First-principles data

1. Ba2Ru7O18 [P-1], germanium atom occupying an oxygen lattice site (GeO) (site 3 of 9), 1 out of 18: r²SCAN lattice constant a 6.906 Å, lattice constant b 7.119 Å, lattice constant c 7.452 Å, mean distance from the doped site to its 3 nearest neighbours 2.177 Å, change in volume per atom 2.711 %
2. Cs2TaI6 [Fm-3m], Se substituting for I, 1 in 24: r²SCAN lattice constant a 11.64 Å, mean distance from the doped site to its nearest neighbour 2.317 Å, change in volume per atom -0.452 %
3. MoSi2-type Cr2Al: r²SCAN lattice constant a 2.929 Å, lattice constant c 8.635 Å; vs observed: a = 3.004, c = 8.646 Å (298 K)
4. CdTe [Pnma]: HSE06 lattice constant a 7.523 Å, lattice constant b 4.814 Å, lattice constant c 8.044 Å, density 5.472 g/cm³, mean distance to the nearest neighbour 2.814 Å, shortest distance between two atoms 2.814 Å; vs observed: CdTe (F-43m): density 5.86 g/cm³ (300 K)
5. β-KP2BiSe6: HSE06 lattice constant a 7.031 Å, lattice constant b 7.929 Å, lattice constant c 10.44 Å
6. Nb2MoN3 [P-6m2], C substituting for N (site 2 of 3), 1 in 24: r²SCAN lattice constant a 2.952 Å, lattice constant c 16.63 Å, mean distance from the doped site to its 6 nearest neighbours 2.192 Å, change in volume per atom 0.129 %
7. ErAu4 [I4/m]: PBEsol lattice constant a 6.644 Å, lattice constant c 4.188 Å, density 17.16 g/cm³, mean distance to the nearest neighbour 2.929 Å, shortest distance between two atoms 2.918 Å
8. Na3HgF6 [R3], gold atom occupying a mercury lattice site (AuHg), 1 out of 4: r²SCAN lattice constant a 5.738 Å, lattice constant c 15.16 Å, mean distance from the doped site to its 6 nearest neighbours 1.918 Å, change in volume per atom 1.012 %
9. Ni3Sn [P63/mmc], Fe substituting for Sn, 1 in 6: r²SCAN lattice constant a 5.203 Å, lattice constant c 4.188 Å, mean distance from the doped site to its 12 nearest neighbours 2.551 Å, change in volume per atom -2.068 %
10. MgZnHfO4 [Imma], phosphorus atom occupying an oxygen lattice site (PO) (next to 2 Hf, 1 Mg and 1 Zn), 1 out of 16: r²SCAN lattice constant a 6.110 Å, lattice constant b 6.347 Å, lattice constant c 8.812 Å, mean distance from the doped site to its 4 nearest neighbours 2.453 Å, change in volume per atom 5.020 %
11. PbTiO3 [P21/m], Sb substituting for Pb, 1 in 6: HSE06 lattice constant a 6.239 Å, lattice constant b 3.840 Å, lattice constant c 6.763 Å, mean distance from the doped site to its 5 nearest neighbours 2.317 Å, change in volume per atom -0.615 %
12. W2MoSiC4 [P3m1], germanium atom occupying a carbon lattice site (GeC) (next to 3 Mo and 1 W), 1 out of 16: r²SCAN lattice constant a 3.148 Å, lattice constant c 11.64 Å, mean distance from the doped site to its 4 nearest neighbours 2.522 Å, change in volume per atom 3.009 %
13. B2 PdAl [Pm-3m], Nb substituting for Al, 1 in 16: r²SCAN lattice constant a 3.067 Å, mean distance from the doped site to its 8 nearest neighbours 2.698 Å, change in volume per atom 1.545 %
14. monoclinic Y2O3 [C2/m], Ge substituting for O (site 3 of 5), 1 in 27: HSE06 lattice constant a 14.19 Å, lattice constant b 3.480 Å, lattice constant c 8.678 Å, change in volume per atom 3.225 %
15. Ga6PSb5 [P3m1], silicon atom occupying an antimony lattice site (SiSb) (site 4 of 5), 1 out of 15: r²SCAN lattice constant a 4.212 Å, lattice constant c 21.00 Å, mean distance from the doped site to its 4 nearest neighbours 2.415 Å, change in volume per atom -1.740 %
16. BPSe4 [I-4]: r²SCAN lattice constant a 5.706 Å, lattice constant c 8.537 Å, density 4.274 g/cm³, mean distance to the nearest neighbour 2.093 Å, shortest distance between two atoms 2.064 Å
17. Cs2AlF5 [P4/mmm], gallium atom occupying an aluminum lattice site (GaAl), 1 out of 4: r²SCAN lattice constant a 6.586 Å, lattice constant c 3.877 Å, mean distance from the doped site to its 6 nearest neighbours 1.914 Å, change in volume per atom 0.875 %
18. LaFeAl11 [P-1]: r²SCAN lattice constant a 5.157 Å, lattice constant b 6.796 Å, lattice constant c 7.162 Å
19. Ni2HfGe2 [I4/mmm], copper atom occupying a nickel lattice site (CuNi), 10% Cu-doped: r²SCAN lattice constant a 3.807 Å, lattice constant c 10.01 Å, mean distance from the doped site to its 4 nearest neighbours 2.351 Å, change in volume per atom 0.422 %
20. Mo3ReS4Se4 [Pmm2]: r2SCAN+D3(BJ) lattice constant a 3.213 Å, lattice constant b 12.69 Å, lattice constant c 5.636 Å
21. Pb5SnS3Se3 [P3m1], N substituting for S (site 1 of 3), 1 in 9: r²SCAN lattice constant a 4.278 Å, lattice constant c 20.91 Å, mean distance from the doped site to its 6 nearest neighbours 2.820 Å, change in volume per atom -0.330 %
22. ZrFeP [Pnma]: r²SCAN lattice constant a 6.306 Å, lattice constant b 3.750 Å, lattice constant c 7.007 Å, density 7.137 g/cm³, mean distance to the nearest neighbour 2.410 Å, mean distance from Zr to its 16 nearest neighbours 2.932 Å
23. TlGaO2 [Ima2]: r²SCAN lattice constant a 5.781 Å, lattice constant b 8.067 Å, lattice constant c 5.385 Å
24. HfTiIr2Co2Zn2 [P-4m2], Mg substituting for Ti, 1 in 4: r²SCAN lattice constant a 4.271 Å, lattice constant c 6.058 Å, mean distance from the doped site to its 8 nearest neighbours 2.613 Å, change in volume per atom 0.188 %
25. shandite-type Ni3In2Se2, iron atom occupying a nickel lattice site (FeNi), 1 out of 12: r²SCAN lattice constant a 5.449 Å, lattice constant c 14.20 Å, mean distance from the doped site to its 2 nearest neighbours 2.329 Å, change in volume per atom 1.071 %
26. Ag3AsS4 [Pmn2_1], copper atom occupying an arsenic lattice site (CuAs), 1 out of 4: r²SCAN lattice constant a 7.822 Å, lattice constant b 6.834 Å, lattice constant c 6.671 Å, mean distance from the doped site to its 4 nearest neighbours 2.203 Å, change in volume per atom -1.431 %
27. InGaAlN3 [Cc], cadmium atom occupying an indium lattice site (CdIn), 1 out of 6: r²SCAN lattice constant a 9.850 Å, lattice constant b 5.668 Å, lattice constant c 5.277 Å, mean distance from the doped site to its 4 nearest neighbours 2.249 Å, change in volume per atom 0.318 %
28. Pb7S3Se3Te [Cm]: r²SCAN lattice constant a 7.519 Å, lattice constant b 4.343 Å, lattice constant c 24.94 Å
29. In3B2P2As3 [Cm]: r²SCAN lattice constant a 20.72 Å, lattice constant b 3.817 Å, lattice constant c 5.386 Å
30. Pt3S2Se4, nanosheet: r²SCAN lattice constant a 3.642 Å, lattice constant b 18.93 Å, mean distance to the nearest neighbour 2.442 Å, height between the outermost atoms 2.848 Å, mean distance from Se to its 3 nearest neighbours 2.508 Å
31. InB2P2As [P3m1]: r²SCAN lattice constant a 3.549 Å, lattice constant c 9.097 Å
32. Rb2LaBiS4 [P2/m], Ti substituting for La, 1 in 4: r²SCAN lattice constant a 7.240 Å, lattice constant b 4.166 Å, lattice constant c 8.028 Å, mean distance from the doped site to its 6 nearest neighbours 2.603 Å, change in volume per atom -3.339 %